Task: estimate the r2SCAN+rVV10 result for the reaction N-AlMe(OiPr)* + N → N-Al(OiPr)(CH2)* + NH (hydrogen abstraction by a radical; following N-H* + AlMe2(OiPr) → N-AlMe(OiPr)* + CH4; the grafted Al is bonded to one N and one NH2 of the surface) on AlN(101̄0) terminated by Al–NH₂ and N–H groups (one per surface Al and N, respectively) (computational cell spanning 0.93 nm^2) (remark: charges from the smooth valence density).
Answer: Bader charge on the reacting C atom in the transition state -0.81 e, Bader charge on the reacting H atom in the transition state 0.29 e and Bader charge on the reacting N atom in the transition state -0.32 e

Q: What does CCSD(T)//ωB97X-D3(BJ) give for gaseous CrO2(NH2)2 (name: diamidodioxochromium) (remark: not checked against measurements; a structure keeps a stray imaginary mode)?
A: The ionisation energy (vertical) is 9.51 eV and the adiabatic IP is 9.38 eV.